Calculated properties

Calculations on a two-dimensional structure of Bi2Sc2SeTe5 with PBEsol (remark: doubtful) yield an electron affinity χ of 4.34 eV. With PBEsol, we obtain for Ca7La (space group P-6m2) (-3% biaxial strain in the (0001) plane) a calculated E_gap of 0.00 eV.